DFT results

H2CdSiO4 [Pm]
functional: PBEsol
mean distance d_avg of the 6 nearest atoms from the Si site: 1.834 angstrom

Hf2ZrSiO8 [P2]
functional: r2SCAN
mean distance d_avg of the 6 nearest atoms from the Si site: 1.829 angstrom

Ga4SiO8 [C2/m]
functional: PBEsol
mean distance d_avg of the 6 nearest atoms from the Si site: 1.832 angstrom

Si2Ge2SSe7 [Cm]
functional: rev-vdW-DF2
mean distance d_avg of the 6 nearest atoms from the Si site: 2.475 angstrom

Tl2ZnSiS4 [C2/m]
functional: PBE
mean distance d_avg of the 6 nearest atoms from the Si site: 2.367 angstrom

SiGe [P2/c]
functional: PBE
mean distance d_avg of the 6 nearest atoms from the Si site: 2.610 angstrom

ZrSiO4 (zirconium(IV) silicate) [C2/m]
functional: PBEsol
mean distance d_avg of the 6 nearest atoms from the Si site: 1.921 angstrom

Zr2SiGeO8 [Cm]
functional: r2SCAN
mean distance d_avg of the 6 nearest atoms from the Si site: 1.924 angstrom